Computed values

GaN(0001), with three Cl for every four top Ga atoms, top Ga atom (originally bonded to 3 N and 2 Cl) carrying 2 Br (the surface has 2 Cl fewer), 1.05 nm² cell; r2SCAN+rVV10 (remark: the polar slab has an unscreened field); Bader atomic charge of Ga 1.63 e; overall QTAIM (Bader) charge of the ligands -1.00 e; outward atomic displacement of Ga 0.01 Å; bond length from the Ga atom to its nearest bonded surface atom 1.96 Å; no. of Ga-surface bonds left 3